{"formula": "CaCr2S4", "sg": "#74", "xc": "r²SCAN", "net magnetic moment μ [μ_B/atom]": 0.86}
{"formula": "RhRuV", "sg": "#156", "xc": "r²SCAN", "net magnetic moment μ [μ_B/atom]": 0.02}
{"formula": "Rb3MoBr6", "sg": "P21/c", "xc": "r2SCAN+U+rVV10", "net magnetic moment μ [μ_B/atom]": 0.00}
{"formula": "CdCePt", "sg": "#189", "xc": "r²SCAN", "net magnetic moment μ [μ_B/atom]": 0.38}
{"formula": "Rh5V4W", "sg": "#47", "xc": "r²SCAN", "net magnetic moment μ [μ_B/atom]": 0.00}
{"formula": "LiBa2PtO6", "sg": "Fm-3m", "xc": "r²SCAN", "net magnetic moment μ [μ_B/atom]": 0.00}
{"formula": "CsNp2O7Sr", "sg": "#12", "xc": "r2SCAN+U", "net magnetic moment μ [μ_B/atom]": 0.00}
{"formula": "Al4CoNi15", "sg": "#123", "xc": "r²SCAN", "net magnetic moment μ [μ_B/atom]": 0.40}
{"formula": "SY4Zn2", "sg": "#12", "xc": "r²SCAN", "net magnetic moment μ [μ_B/atom]": 0.00}
{"formula": "In3Ti3Zr2", "sg": "#71", "xc": "r²SCAN", "net magnetic moment μ [μ_B/atom]": 0.00}
{"formula": "VAuZn", "sg": "Cmcm", "xc": "r²SCAN", "net magnetic moment μ [μ_B/atom]": 0.00}
{"formula": "Ba2SrTcO6", "sg": "P21/c", "xc": "r²SCAN", "net magnetic moment μ [μ_B/atom]": 0.10}
{"formula": "Fe4RhTi", "sg": "#216", "xc": "r²SCAN", "net magnetic moment μ [μ_B/atom]": 1.71}
{"formula": "Eu4NaS5", "sg": "#87", "xc": "r2SCAN+rVV10", "net magnetic moment μ [μ_B/atom]": 2.70}
{"formula": "Ge2Hf3Mn3Si", "sg": "#189", "xc": "r²SCAN", "net magnetic moment μ [μ_B/atom]": 0.90}
{"formula": "Br6CdPuTl", "sg": "#163", "xc": "r2SCAN+U", "net magnetic moment μ [μ_B/atom]": 0.56}